Simulation summary

1. gaseous MgCl(NMe2), name: chloro(dimethylamido)magnesium: ωB97X-D3(BJ) zero-point energy correction 2.256 eV
2. an O vacancy near the interface of Al2O3 on GaN(0001), 2.9 Å into the amorphous Al2O3 from interface 2, the N face, (000-1), of GaN against Al2O3, at a site bonded to 3 Al: TASK (remark: one site in one model; a metastable level in HSE06; the same calculation in HSE06 missed its lab check) trap energy E_T − E_V for the +1/0 transition, with respect to the GaN valence band 1.05 eV
3. Sr₂Rh₅B₄ [Fmmm], r2SCAN-relaxed structure, a < b < c: LAK + Boltzmann transport with a constant mean free path (remark: not checked against measurements) transverse orbital magnetoresistance ratio averaged over three axes for field times mean free path of 100 T nm 1.5 %, transverse orbital magnetoresistance ratio averaged over three axes for field times mean free path of 1000 T nm 42 %, relative resistivity change from orbital motion in a longitudinal magnetic field, averaged over three axes at Bℓ = 100 T nm 0.67 %, relative resistivity change from orbital motion in a longitudinal magnetic field, averaged over three axes at Bℓ = 1000 T nm 18 %
4. alpha-quartz SiO₂ [P3₂21], Pd incorporated on the Si sublattice (Pd_Si), total spin moment of 2 μB in the 0 charge state and 1 μB in the -1 charge state, with a metastable structure in the -1 charge state: HSE (remark: the spin is unsure; a lower state was found) offset ΔQ of the potential energy curve minima for charge states 0 and -1 3.50 amu^½ Å, maximum atomic displacement between charge states 0 and -1 0.33 angstrom
5. Ge(100) (2×1) surface with two H per dimer, one on each dimer atom, reaction Ge-H* + Hf(NMe2)4 → Ge-NMe2* + HfH(NMe2)3 (ligand's swap with surface hydrogen), lateral cell area of 1.28 nm²: RPBE//r2SCAN+rVV10 (remark: not checked against measurements) pre-reaction adsorption energy, negative when bound 0.53 eV, reaction energy after desorption of the gaseous product, relative to the separated reactants 1.10 eV, energy change from the separated reactants to the separated products, at the energetically preferred site found 1.08 eV, reaction energy excluding product desorption (separated reactants to adsorbed products) 2.23 eV, desorption energy of the volatile product -1.14 eV
6. reaction Rh(cod)(Cp)* → Rh(cyclo[CH2CH2CHCHCH2CHCHCH])(Cp)* + H* on Rh(111) precovered with 10.2 H per nm², 1.57 nm² cell, cod: 1,5-cyclooctadiene: r2SCAN+rVV10//rev-vdW-DF2 (remark: the same calculation in rev-vdW-DF2 missed its lab check on clean surfaces' barriers; any barrier to entering the layer is left out; the slab's lower magnetic state isn't used) apparent activation barrier, referenced to the gas-phase reactant -0.90 eV
7. amorphous Ga-Zn oxide (Ga:Zn = 1:2), O atom (bonded to 1 Ga and 2 Zn; 3.17 Å from the defect) at an O vacancy holding one H (charge -1; as H on metal; the missing O was bonded to 4 Zn; nearest metals Zn at 1.6 Å, Zn at 1.8 Å, Zn at 1.9 Å, Zn at 2.1 Å and Zn at 2.9 Å): LAK on r2SCAN geometries (remark: such values missed their lab check; a learned potential made the glass; it may ionize in a larger cell; metals trap two of the electrons, and in HSE06 such forms are almost never as stable as charge +1) ¹⁷O quadrupolar coupling constant C_Q 2.93 MHz
8. (3-aminopropyl)triethoxysilane adsorbed on TiN(111), with a full layer of NH in the places of the next N, coverage 0.68 per nm², intact: r2SCAN+rVV10 (remark: not checked against measurements; an idealized termination) E_ads (negative for stable adsorption) -0.96 eV
9. Cl⁻ + Mg(SH)⁺ ion-pair channel of gas-phase MgCl(SH) under electron impact: CCSD(T)//ωB97X-D3(BJ) (remark: not checked against measurements) E_th (thermochemical, 0 K) 8.52 eV
10. bare C54-TiSi2(001), C atom (bonded to H, 2 C and Pt, and to Ti of the surface) of intact adsorbed Pt(MeCp)Me3, coverage 0.64 per nm²: RPBE ΔSCF on r2SCAN+rVV10 geometries (remark: not checked against measurements; the thin slab distorts; the surface is metastable, as it has a lower form; partly dissociated, with a bond stretched by over 18%; at best metastable, as a reacted form is lower) core-level C 1s binding-energy shift (relative to C bonded to H, 2 C and Pt in gaseous Pt(MeCp)Me3, 1.43, 1.43 and 2.33 Å from its heavy neighbours, after adding the adsorbate-free surface's work function) -1.81 eV
11. neutral Cr atom interacting with a neutral Ba atom in vacuum, lowest-lying electronic state obtained: scalar-relativistic r2SCAN HOMO eigenvalue at an interatomic distance of 1.3 Å -3.86 eV, HOMO eigenvalue at an interatomic distance of 1.4 Å -3.49 eV, HOMO eigenvalue at an interatomic distance of 1.5 Å -3.23 eV, HOMO eigenvalue at an interatomic distance of 1.6 Å -3.05 eV, HOMO eigenvalue at an interatomic distance of 1.8 Å -2.75 eV, HOMO eigenvalue at an interatomic distance of 2 Å -3.02 eV
12. gas-phase dissociative electron attachment e⁻ + Zr(SiMe3)Cl3 → ZrCl3⁻ + SiMe3: B2GP-PLYP-D3(BJ)//ωB97X-D3(BJ) (remark: not checked against measurements; a ground state's spin is unsure; spin-contaminated) E_th (thermochemical, 0 K) 1.23 eV
13. the reaction Ni(dmap)* → Ni(CH3N(CH3)CH2C(CH3)O)* + H* on Ni/Si-terminated NiSi(010) (axes b < a < c), dmap: 1-dimethylamino-2-propoxide: RPBE//rev-vdW-DF2 (remark: this method puts whole depositions too far uphill) reaction energy at infinite separation of the adsorbed species 0.48 eV
14. Ti-site co-doped Ruddlesden-Popper Sr₃Ti₂O₇ (1 Al + 1 Nb per 2-formula-unit cell), lowest arrangement found, stress-free, space group Amm2, the ideal Ruddlesden-Popper cell's axes a ≤ b, single domain at 0 K and fixed strain: LDA (remark: the same calculation in r2SCAN+rVV10 missed its lab check) large-signal permittivity along b over ±1 MV/cm 52.6, field-induced polarization along b at 1 MV/cm 4.57 μC cm⁻², energy stored per unit volume in a 1 MV/cm field parallel to b 2.23 J/cm³
15. decomposition of adsorbed Ta(CH₃O)₂(NH) to adsorbed Ta(CH₃O)₂N and adsorbed H on the nitrogen-terminated (101̄1) face of ε-TaN: r2SCAN+rVV10//rev-vdW-DF2 (remark: this method puts whole depositions too far uphill) reaction energy at infinite separation of the adsorbed species -0.75 eV
16. Ti₅Si₃ [P6₃/mcm], randomly located titanium vacancy defects (V_Ti), 6.2 defects per 100 lattice sites, i.e. 10% of the Ti sublattice, static lattice, directionally averaged: PBEsol + Kubo-Greenwood (remark: not checked against measurements; the host has few or slow carriers, so it may be off severalfold) ρ_0 246 μΩ·cm, residual resistivity per unit defect concentration 39 μΩ cm per % of sites
17. amorphous In-Zn oxide (In:Zn = 2:1), O atom (bonded to 2 In and 2 Zn; 3.39 Å from the defect) at an O vacancy holding two H (charge 0; as two H on metals; the missing O was bonded to 2 In and 2 Zn; nearest metals In at 2.1 Å, Zn at 2.2 Å, Zn at 2.3 Å, In at 2.3 Å and Zn at 3.3 Å): r²SCAN (remark: such values missed their lab check; a learned potential made the glass) ¹⁷O quadrupolar coupling constant C_Q 3.03 MHz, η_Q 0.10
18. unpassivated CaO(100) surface, reaction Ca* + 2 H(Me2amd)(g) → Ca vacancy holding 2 H + Ca(Me2amd)2(g) (Me2amd = N,N'-dimethylacetamidinate) at a top Ca atom (originally bonded to 5 O), A = 1.37 nm² per surface cell: r2SCAN+rVV10 (remark: this method missed its lab check on which materials etch) overall reaction energy per atom removed 1.28 eV
19. gas-phase reaction MoO₂Br₂ + HCl → MoO₂BrCl + HBr: PBE0-D3(BJ)//ωB97X-D3(BJ) (remark: the same calculation in ωB97M-V missed its lab check on activation energies) enthalpic barrier at 298 K from infinitely separated reactants along the singlet reaction path 45.0 kJ mol⁻¹
20. silicon (100) surface in the 2×1 reconstruction with one fluorine atom at each end of every dimer, etch step (*Si)2(*SiF)CF → the surface without it + CF2(g) (CF2 leaving, with its neighbour's F; C in place of the reacting Si atom), 1.18 nm² slab model: r2SCAN+rVV10 (remark: for the first to leave a perfect terrace) zero-point correction to the reaction energy (to the separated products) -0.14 eV
21. gas-phase reaction [GaH2(SMe)]2 → 2 GaH2(SMe): r2SCAN-D4//PBE0-D3(BJ) (remark: not checked against measurements) enthalpy of dissociation at 298 K 149.7 kJ mol⁻¹
22. the gas-phase ion-pair formation e⁻ + Sc(NH2)2 → Sc(NH2)⁺ + NH2⁻ + e⁻: CCSD(T)//ωB97X-D3(BJ) (remark: not checked against measurements) E_th (thermochemical, 0 K) 9.61 eV
23. GaAs, interstitial Ni atom (Niᵢ), defect conc. 1E20/cm³, charge 0: HSE06 (partly with r2SCAN force constants) + T-matrix and Boltzmann transport (remark: the same calculation in r2SCAN missed its lab check) average phonon-defect scattering rate at 0.5 THz 0.021 ns⁻¹, average phonon-defect scattering rate at 1 THz 0.55 ns⁻¹, average phonon-defect scattering rate at 1.5 THz 8.0 ns⁻¹, average phonon-defect scattering rate at 2 THz 61 ns⁻¹, average phonon-defect scattering rate at 3 THz 71 ns⁻¹, average phonon-defect scattering rate at 4 THz 18 ns⁻¹
24. neutral K atom interacting with a neutral Pb atom in vacuum, μ < 0 if Pb is δ−, lowest-energy electronic solution found: scalar-relativistic r2SCAN net electric dipole at a pair distance of 1.3 Å -6.23 D, net electric dipole at a pair distance of 1.4 Å -6.60 D, net electric dipole at a pair distance of 1.5 Å -6.75 D, net electric dipole at a pair distance of 1.6 Å -6.79 D, net electric dipole at a pair distance of 1.8 Å -6.74 D, net electric dipole at a pair distance of 2 Å -6.74 D
25. second transition state in the aqueous cleavage of the Si-Si bond of SiH(SiH3)2-SiH3 (a cluster model of silicon) by OH⁻, 3 further explicit waters, etchant at 1 mol/L, associative path; at this point: Si-Si breaks: B3LYP-D4/C-PCM d(Si–Si) for the bond to the leaving group 2.778 angstrom, magnitude of the imaginary vibrational frequency 68 cm-1
26. the gas-phase dissociation Si2H5(NiPr2)⁺ → NiPr2⁺ (rearranged) + Si2H5, parent molecule: (diisopropylamino)disilane: ωB97M-V//ωB97X-D3(BJ) (remark: not checked against measurements) ΔE_diss(0 K) 1.28 eV
27. asymmetric 46.8° grain boundary (1 -12 8)/(14 -3 2) (Σ19) in L12 Al3Sc: r2SCAN + Landauer transport (remark: this method missed its lab check on pure metals' clean boundaries) areal resistance 1.71 fΩ m², mean probability of electron backscattering into the (1 1̄2 8) grain for incidence from that grain 49.5 %, mean probability of electron backscattering into the (14 3̄ 2) grain for incidence from that grain 49.9 %, G/A (Landauer) 0.2903 ×10¹⁵ S/m²
28. neutral Be atom interacting with a neutral Os atom in vacuum, lowest-lying electronic state obtained: scalar-relativistic r2SCAN HOMO eigenvalue at an interatomic distance of 1 Å -4.42 eV, HOMO eigenvalue at an interatomic distance of 1.1 Å -5.10 eV, HOMO eigenvalue at an interatomic distance of 1.2 Å -4.79 eV, HOMO eigenvalue at an interatomic distance of 1.3 Å -4.68 eV, HOMO eigenvalue at an interatomic distance of 1.4 Å -4.79 eV, HOMO eigenvalue at an interatomic distance of 1.5 Å -4.66 eV
29. the gas-phase dissociative ionization e⁻ + WO2Cl → WO2⁺ + Cl + 2 e⁻: r2SCAN-D4//ωB97X-D3(BJ) (remark: not checked against measurements) E_th (thermochemical, 0 K) 13.67 eV
30. amorphous In-Ga-Zn oxide (In:Ga:Zn = 1:1:2), O atom (of those within 4 Å) whose 1s level changes most at an O vacancy (charge +2): r2SCAN with a full core hole (remark: such values missed their lab check; a learned potential made the glass; some sites aren't minima in HSE06; most sites include a lasting rearrangement of the glass) average shift in the center of gravity of the O K-edge absorption spectrum relative to the same atom without the defect (16 sites) -0.03 eV, lowest value over 16 sites of the oxygen K-edge X-ray absorption centroid shift, referenced to the same atom without the defect -0.22 eV, defect-induced shift of the O K-edge XAS centroid for the same atom (highest of 16 sites) 0.32 eV, SD (1σ) of the shift in O K-edge XANES centroid energy over 16 sites 0.16 eV
31. hydroxylated (1̄11) surface of monoclinic ZrO₂, with 4.5 bridging OH groups per nm², reaction OH* + AcOH → OAc* + H2O (AcOH = acetic acid), slab cell with a surface area of 1.33 nm²: HSE06-D3(BJ)//r2SCAN+rVV10 (remark: not checked against measurements; the product isn't quite the equation's) final-state energy with products adsorbed, relative to reactants at infinite separation -1.67 eV, overall energy change of reaction from isolated reactants to isolated products -1.20 eV
32. wurtzite GaN with Sc on 50% of the cation sites, (0001) film at +3% biaxial strain, one quasi-random Ga24Sc24N48 cell: LDA (remark: not checked against measurements) ε_⊥^S (static, E ⊥ c) 12.40, static dielectric constant along c at fixed strain 25.98